Calculated properties

formula & space group & system & functional & remark & average electron effective mass [m_e] \\
\hline
SnF$_{4}$ (stannic fluoride) & No. 139 & -0.8% biaxial strain in the (001) plane & DFT (LDA) & - & 0.54 \\
tetragonal PbTiO3 & P4mm & -2.4% biaxial strain in the (110) plane & vdW-DF-cx & doubtful & 0.86 \\
anosovite-type tritantalum pentanitride & - & - & DFT-PBEsol & - & 0.38 \\
InGa5N6 & R3 & -0.8% biaxial strain in the (11-20) plane & DFT-PBE & - & 0.13 \\